crystal  space group  case  theory  remark  result
hexagonal aluminium nitride (AlN)  P6₃mc  brittle cleavage along a (101̄0) sheet of Ca solutes occupying Al lattice sites, wurtzite, 1.62 Ca atoms/nm² (1 per 4 primitive surface cells), charge-neutral supercell, cleaved across an interlayer spacing of 1.79 Å, both faces terminated by Al and N  HSE06 on r²SCAN geometries  not checked against measurements; may depend on the slab's thickness  E_seg per Ca atom (bulk → relaxed cleavage surface, negative values weaken cohesion) -3.95 eV; relative change in relaxed cleavage energy compared with the pristine crystal -21.9 %; ideal work of separation to form two relaxed surfaces 3.65 J/m²
Ir  Fm-3m  cleavage through a sheet of Ca on Ir sites in the (111) plane, 3.91 Ca per nm² or 1 per 4 primitive cells of the plane, neutral cell, cut between atomic planes 2.22 Å apart  RPBE on rescaled r²SCAN geometries  the same calculation in r2SCAN missed its lab check  E_seg per Ca atom (bulk → relaxed cleavage surface, negative values weaken cohesion) -2.05 eV; relative change in relaxed cleavage energy compared with the pristine crystal -30.2 %